anatase TiO$_2$, vacancy-assisted diffusion of substitutional sulfur on oxygen sites, path: the lowest for long-range travel, charge +2 by GGA-PBEsol (remark: not checked against measurements) -> migration barrier E$_m$ 1.89 eV
Mo3Si (Pm-3n), Cr3Si-type structure, in tension along [110], other stresses relaxed by RPBE -> σ$_{true}$ (tension, ε = 1%) 2.91 GPa, σ$_{true}$ (tension, ε = 2.5%) 6.95 GPa, σ$_{true}$ (tension, ε = 5%) 12.9 GPa, σ$_{true}$ (tension, ε = 7.5%) 17.8 GPa, σ$_{true}$ (tension, ε = 10%) 21.7 GPa, σ$_{true}$ (tension, ε = 12.5%) 24.3 GPa